{"formula": "gaseous SnMeI3", "case": "name: triiodo(methyl)tin", "xc": "G0W0@ωB97X-D3(BJ)//ωB97X-D3(BJ)", "IE of occupied level 1, numbered from the top with degenerate levels merged [eV]": 9.8}
{"formula": "gaseous AlClBr2", "case": "name: dibromochloroaluminium", "xc": "G0W0@ωB97X-D3(BJ)//ωB97X-D3(BJ)", "IE of occupied level 1, numbered from the top with degenerate levels merged [eV]": 11.2}
{"formula": "gaseous Nb(NMe2)", "case": "name: (dimethylamido)niobium", "xc": "G0W0@ωB97X-D3(BJ)//ωB97X-D3(BJ)", "remark": "not checked against measurements", "IE of occupied level 1, numbered from the top with degenerate levels merged [eV]": 6.5, "IE of occupied level 2, numbered from the top with degenerate levels merged [eV]": 6.5, "IE of occupied level 3, numbered from the top with degenerate levels merged [eV]": 8.6, "IE of occupied level 4, numbered from the top with degenerate levels merged [eV]": 11.3, "IE of occupied level 5, numbered from the top with degenerate levels merged [eV]": 13.0, "IE of occupied level 6, numbered from the top with degenerate levels merged [eV]": 13.8}
{"formula": "gaseous WOBr3", "case": "name: tribromooxotungsten", "xc": "G0W0@ωB97X-D3(BJ)//ωB97X-D3(BJ)", "remark": "not checked against measurements", "IE of occupied level 1, numbered from the top with degenerate levels merged [eV]": 8.1, "IE of occupied level 2, numbered from the top with degenerate levels merged [eV]": 10.7, "IE of occupied level 3, numbered from the top with degenerate levels merged [eV]": 11.1, "IE of occupied level 4, numbered from the top with degenerate levels merged [eV]": 11.3, "IE of occupied level 5, numbered from the top with degenerate levels merged [eV]": 12.0, "IE of occupied level 6, numbered from the top with degenerate levels merged [eV]": 12.1}
{"formula": "gaseous ZrF4(AsH3)", "case": "name: (arsine)tetrafluorozirconium", "xc": "G0W0@ωB97X-D3(BJ)//ωB97X-D3(BJ)", "remark": "not checked against measurements", "IE of occupied level 1, numbered from the top with degenerate levels merged [eV]": 11.6, "IE of occupied level 2, numbered from the top with degenerate levels merged [eV]": 14.4, "IE of occupied level 3, numbered from the top with degenerate levels merged [eV]": 14.7, "IE of occupied level 4, numbered from the top with degenerate levels merged [eV]": 15.3, "IE of occupied level 5, numbered from the top with degenerate levels merged [eV]": 15.7, "IE of occupied level 6, numbered from the top with degenerate levels merged [eV]": 15.9}
{"formula": "gaseous W(CO)(NO)", "case": "name: carbonyl(nitrosyl)tungsten", "xc": "G0W0@ωB97X-D3(BJ)//ωB97X-D3(BJ)", "remark": "not checked against measurements", "IE of occupied level 1, numbered from the top with degenerate levels merged [eV]": 7.3, "IE of occupied level 2, numbered from the top with degenerate levels merged [eV]": 7.8, "IE of occupied level 3, numbered from the top with degenerate levels merged [eV]": 7.8, "IE of occupied level 4, numbered from the top with degenerate levels merged [eV]": 8.5, "IE of occupied level 5, numbered from the top with degenerate levels merged [eV]": 8.6, "IE of occupied level 6, numbered from the top with degenerate levels merged [eV]": 8.8}
{"formula": "gaseous AlMe2Ph", "case": "name: dimethyl(phenyl)aluminium", "xc": "G0W0@ωB97X-D3(BJ)//ωB97X-D3(BJ)", "IE of occupied level 1, numbered from the top with degenerate levels merged [eV]": 9.1}
{"formula": "gaseous WF6(NHMe2)", "case": "name: (dimethylamine)hexafluorotungsten", "xc": "G0W0@ωB97X-D3(BJ)//ωB97X-D3(BJ)", "remark": "not checked against measurements", "IE of occupied level 1, numbered from the top with degenerate levels merged [eV]": 12.2, "IE of occupied level 2, numbered from the top with degenerate levels merged [eV]": 13.6, "IE of occupied level 3, numbered from the top with degenerate levels merged [eV]": 13.9, "IE of occupied level 4, numbered from the top with degenerate levels merged [eV]": 14.3, "IE of occupied level 5, numbered from the top with degenerate levels merged [eV]": 14.3, "IE of occupied level 6, numbered from the top with degenerate levels merged [eV]": 14.3}
{"formula": "gaseous MgH(OMe)", "case": "name: hydrido(methoxo)magnesium", "xc": "G0W0@ωB97X-D3(BJ)//ωB97X-D3(BJ)", "IE of occupied level 1, numbered from the top with degenerate levels merged [eV]": 9.9}
{"formula": "gaseous GeCl2(OEt)", "case": "name: dichloro(ethoxo)germanium", "xc": "G0W0@ωB97X-D3(BJ)//ωB97X-D3(BJ)", "remark": "not checked against measurements", "IE of occupied level 1, numbered from the top with degenerate levels merged [eV]": 9.3, "IE of occupied level 2, numbered from the top with degenerate levels merged [eV]": 11.1, "IE of occupied level 3, numbered from the top with degenerate levels merged [eV]": 11.4, "IE of occupied level 4, numbered from the top with degenerate levels merged [eV]": 11.6, "IE of occupied level 5, numbered from the top with degenerate levels merged [eV]": 11.8, "IE of occupied level 6, numbered from the top with degenerate levels merged [eV]": 12.0}
{"formula": "gaseous SiMeBr3", "case": "name: tribromo(methyl)silane", "xc": "G0W0@ωB97X-D3(BJ)//ωB97X-D3(BJ)", "IE of occupied level 1, numbered from the top with degenerate levels merged [eV]": 10.6, "IE of occupied level 2, numbered from the top with degenerate levels merged [eV]": 11.0, "IE of occupied level 3, numbered from the top with degenerate levels merged [eV]": 11.1, "IE of occupied level 4, numbered from the top with degenerate levels merged [eV]": 11.6, "IE of occupied level 5, numbered from the top with degenerate levels merged [eV]": 13.3, "IE of occupied level 6, numbered from the top with degenerate levels merged [eV]": 15.3}
{"formula": "gaseous Y(SMe)3", "case": "name: tris(methanethiolato)yttrium", "xc": "G0W0@ωB97X-D3(BJ)//ωB97X-D3(BJ)", "remark": "not checked against measurements", "IE of occupied level 1, numbered from the top with degenerate levels merged [eV]": 8.9, "IE of occupied level 2, numbered from the top with degenerate levels merged [eV]": 9.1, "IE of occupied level 3, numbered from the top with degenerate levels merged [eV]": 9.5, "IE of occupied level 4, numbered from the top with degenerate levels merged [eV]": 9.7, "IE of occupied level 5, numbered from the top with degenerate levels merged [eV]": 12.4, "IE of occupied level 6, numbered from the top with degenerate levels merged [eV]": 15.0}
{"formula": "gaseous SiS", "case": "name: silicon monosulfide", "xc": "G0W0@ωB97X-D3(BJ)//ωB97X-D3(BJ)", "IE of occupied level 1, numbered from the top with degenerate levels merged [eV]": 10.6, "IE of occupied level 2, numbered from the top with degenerate levels merged [eV]": 14.8}
{"formula": "gaseous AuCl(CO)", "case": "name: carbonylchlorogold", "xc": "G0W0@ωB97X-D3(BJ)//ωB97X-D3(BJ)", "remark": "not checked against measurements", "IE of occupied level 1, numbered from the top with degenerate levels merged [eV]": 10.5, "IE of occupied level 2, numbered from the top with degenerate levels merged [eV]": 11.1, "IE of occupied level 3, numbered from the top with degenerate levels merged [eV]": 12.5, "IE of occupied level 4, numbered from the top with degenerate levels merged [eV]": 12.8, "IE of occupied level 5, numbered from the top with degenerate levels merged [eV]": 13.5, "IE of occupied level 6, numbered from the top with degenerate levels merged [eV]": 18.0}
{"formula": "gaseous BH2(tBu)", "case": "name: (tert-butyl)borane", "xc": "G0W0@ωB97X-D3(BJ)//ωB97X-D3(BJ)", "IE of occupied level 1, numbered from the top with degenerate levels merged [eV]": 10.7, "IE of occupied level 2, numbered from the top with degenerate levels merged [eV]": 11.6, "IE of occupied level 3, numbered from the top with degenerate levels merged [eV]": 12.0, "IE of occupied level 4, numbered from the top with degenerate levels merged [eV]": 12.5, "IE of occupied level 5, numbered from the top with degenerate levels merged [eV]": 13.3, "IE of occupied level 6, numbered from the top with degenerate levels merged [eV]": 13.9}
{"formula": "gaseous SeCl4", "case": "name: selenium tetrachloride", "xc": "G0W0@ωB97X-D3(BJ)//ωB97X-D3(BJ)", "IE of occupied level 1, numbered from the top with degenerate levels merged [eV]": 10.5, "IE of occupied level 2, numbered from the top with degenerate levels merged [eV]": 11.2, "IE of occupied level 3, numbered from the top with degenerate levels merged [eV]": 11.4, "IE of occupied level 4, numbered from the top with degenerate levels merged [eV]": 12.9, "IE of occupied level 5, numbered from the top with degenerate levels merged [eV]": 13.4, "IE of occupied level 6, numbered from the top with degenerate levels merged [eV]": 13.7}
{"formula": "gaseous NbO(OH)3", "case": "name: trihydroxooxoniobium", "xc": "G0W0@ωB97X-D3(BJ)//ωB97X-D3(BJ)", "remark": "not checked against measurements", "IE of occupied level 1, numbered from the top with degenerate levels merged [eV]": 11.9, "IE of occupied level 2, numbered from the top with degenerate levels merged [eV]": 12.2, "IE of occupied level 3, numbered from the top with degenerate levels merged [eV]": 13.6, "IE of occupied level 4, numbered from the top with degenerate levels merged [eV]": 17.2, "IE of occupied level 5, numbered from the top with degenerate levels merged [eV]": 26.7, "IE of occupied level 6, numbered from the top with degenerate levels merged [eV]": 30.7}
{"formula": "gaseous PhPO3H2", "case": "name: phenylphosphonic acid", "xc": "G0W0@ωB97X-D3(BJ)//ωB97X-D3(BJ)", "IE of occupied level 1, numbered from the top with degenerate levels merged [eV]": 9.6, "IE of occupied level 2, numbered from the top with degenerate levels merged [eV]": 9.7, "IE of occupied level 3, numbered from the top with degenerate levels merged [eV]": 11.1, "IE of occupied level 4, numbered from the top with degenerate levels merged [eV]": 12.1, "IE of occupied level 5, numbered from the top with degenerate levels merged [eV]": 12.6, "IE of occupied level 6, numbered from the top with degenerate levels merged [eV]": 13.1}
{"formula": "gaseous In(NHMe)3", "case": "name: tris(methylamido)indium", "xc": "G0W0@ωB97X-D3(BJ)//ωB97X-D3(BJ)", "IE of occupied level 1, numbered from the top with degenerate levels merged [eV]": 8.3}
{"formula": "gaseous mmp", "case": "name: 1-methoxy-2-methyl-2-propoxyl radical", "xc": "G0W0@ωB97X-D3(BJ)//ωB97X-D3(BJ)", "remark": "not checked against measurements", "IE of occupied level 1, numbered from the top with degenerate levels merged [eV]": 9.9, "IE of occupied level 2, numbered from the top with degenerate levels merged [eV]": 10.5, "IE of occupied level 3, numbered from the top with degenerate levels merged [eV]": 10.7, "IE of occupied level 4, numbered from the top with degenerate levels merged [eV]": 11.5, "IE of occupied level 5, numbered from the top with degenerate levels merged [eV]": 12.0, "IE of occupied level 6, numbered from the top with degenerate levels merged [eV]": 12.7}
{"formula": "gaseous nBu", "case": "name: butyl radical", "xc": "G0W0@ωB97X-D3(BJ)//ωB97X-D3(BJ)", "remark": "not checked against measurements", "IE of occupied level 1, numbered from the top with degenerate levels merged [eV]": 8.5, "IE of occupied level 2, numbered from the top with degenerate levels merged [eV]": 12.1, "IE of occupied level 3, numbered from the top with degenerate levels merged [eV]": 12.4, "IE of occupied level 4, numbered from the top with degenerate levels merged [eV]": 13.5, "IE of occupied level 5, numbered from the top with degenerate levels merged [eV]": 13.8, "IE of occupied level 6, numbered from the top with degenerate levels merged [eV]": 14.1}
{"formula": "gaseous GaCl2(NEtMe)", "case": "name: dichloro(ethylmethylamido)gallium", "xc": "G0W0@ωB97X-D3(BJ)//ωB97X-D3(BJ)", "IE of occupied level 1, numbered from the top with degenerate levels merged [eV]": 9.0}
{"formula": "gaseous CoO(OH)", "case": "name: hydroxooxocobalt", "xc": "G0W0@ωB97X-D3(BJ)//ωB97X-D3(BJ)", "remark": "not checked against measurements", "IE of occupied level 1, numbered from the top with degenerate levels merged [eV]": 10.9, "IE of occupied level 2, numbered from the top with degenerate levels merged [eV]": 10.9, "IE of occupied level 3, numbered from the top with degenerate levels merged [eV]": 11.2, "IE of occupied level 4, numbered from the top with degenerate levels merged [eV]": 11.3, "IE of occupied level 5, numbered from the top with degenerate levels merged [eV]": 11.7, "IE of occupied level 6, numbered from the top with degenerate levels merged [eV]": 11.8}
{"formula": "gaseous MgCl(SMe)", "case": "name: chloro(methanethiolato)magnesium", "xc": "G0W0@ωB97X-D3(BJ)//ωB97X-D3(BJ)", "IE of occupied level 1, numbered from the top with degenerate levels merged [eV]": 9.2}